| compound | case | theory | remark | Bader charge of the reacting C atom at the transition state [e] | Bader charge of the reacting H atom at the transition state [e] |
|---|---|---|---|---|---|
| bare Mo(110) | reaction CF3C2H4SH → C3H4F3S* + H* (by C-H scission), 1.12 nm² cell | r2SCAN+rVV10 | - | -0.14 | -0.17 |
| clean (0001) facet of Ru | reaction Ru(dmpd)2 → C14H21Ru* + H* (by C-H scission; Ru(dmpd)2 = bis(2,4-dimethylpentadienyl)ruthenium) at a full inhibitor layer of acetylacetone (enol) (bound by Hacac → C5H7O2* + ½ H2; 2.5 per nm²), 1.57 nm² surface unit cell | r2SCAN+rVV10 | an unconfirmed saddle; the inhibitors move aside, over an unknown barrier | -0.16 | -0.07 |